x = 1.5 composition of a-SiOₓ modeled by Si44O66, reaction Si-O + H2O → Si-OH + H-O of one molecule with one Si-O bond, attack at the Si of one SiO4 unit, 1.63 Å bond picked for low final-state energy, leaving O shared by 2 Si with a bridging angle of 153° by PBE0-D3(BJ) on r²SCAN+rVV10 geometries (remark: barely checked against measurements; the glass is a bond-switching model; probably about 0.2 eV too low, to judge by coupled cluster on molecules) => energy of the activated complex relative to the free gas and the bare glass 1.00 eV, energy barrier relative to the most stable pre-reaction complex at the bond 1.55 eV